Simulation summary

AlCl3 (C2/m), nanosheet, 1L / optB88-vdW / ionization potential (IP) 8.21 eV
Sc2Se2Te (R-3m), nanosheet, 3L / optB86b-vdW / ionization potential (IP) 5.81 eV
InSe (R3m), nanosheet, 1L / LDA / ionization potential (IP) 6.11 eV
ordered Hf0.5Zr0.5S3 (Pm), nanosheet, 1L / PW91 (remark: doubtful) / ionization potential (IP) 6.02 eV